First-principles data

crystal & system & theory & remark & Ga 1s binding energy shift in the initial-state approximation, relative to the Ga mean in the pristine film [eV] & initial-state Ga 1s core-level shift (CLS) from the same atom's binding energy in the pristine structure [eV] \\
\hline
amorphous InGaZnO4 of low density (5.53 g/cm³) & Ga atom (bonded to 5 O; to 4 O without the defect; 2.46 Å from the defect) at interstitial H (charge -1; as a hydroxyl; nearest metals Zn at 2.4 Å, Ga at 2.4 Å, Ga at 2.5 Å, Ga at 2.6 Å and In at 2.7 Å) & r²SCAN & not checked against measurements; a learned potential made the glass; metals trap two of the electrons, and in HSE06 such forms are almost never as stable as charge +1; includes a lasting rearrangement of the glass; without the cell's charged background, about 0.2 eV higher per unit of positive charge; with the core hole its sign may differ & 0.06 & 0.07 \\
amorphous indium gallium zinc oxide with an atomic ratio of In:Ga:Zn = 1:3:2 & Ga atom (bonded to 5 O; to 6 O without the defect; 2.77 Å from the defect) at an O vacancy holding two H (charge +2; as one H on metal and a hydroxyl; the missing O was bonded to 1 In, 1 Ga and 2 Zn; nearest metals Ga at 1.7 Å, Zn at 2.1 Å, Zn at 2.3 Å, In at 2.8 Å and Ga at 3.5 Å) & r²SCAN & not checked against measurements; a learned potential made the glass; without the cell's charged background, about 0.2 eV higher per unit of positive charge; with the core hole its sign may differ & 0.32 & 0.28 \\
am-Ga$_2$O$_3$ & Ga atom (bonded to 4 O; 2.66 Å from the defect) at an O vacancy (charge +2; the missing O was bonded to 3 Ga; nearest metals Ga at 1.9 Å, Ga at 2.0 Å, Ga at 2.1 Å, Ga at 2.7 Å and Ga at 2.9 Å) & r²SCAN & not checked against measurements; a learned potential made the glass; without the cell's charged background, about 0.2 eV higher per unit of positive charge; with the core hole its sign may differ & 0.17 & -0.15 \\